Simulation summary

r²SCAN+rVV10 predicts that the reaction H2(g) + Cl* → H* + HCl(g) (exchange with a surface group; the molecule's H atom bonds to the surface group's Cl atom, and the rest of the molecule stays on the surface) at a surface Ga atom on otherwise clean GaSb(110) (a neighbouring Sb bears H, 1.58 nm² cell) has a transition-state Bader charge of the reacting Cl atom of -0.46 e.
r²SCAN+rVV10 gives the etch step *RuO3 + *Cl → RuO3Cl(g) (the Ru is an adatom, and takes Cl from the terrace) on Ru(10$\bar{1}$0) with 6.5×10¹⁴ cm⁻² Cl adsorbed on the terrace (cell area 0.92 nm²) (remark: r2SCAN+rVV10's magnetism here may be an artefact) a transition-state Bader charge of the reacting Cl atom of -0.46 e.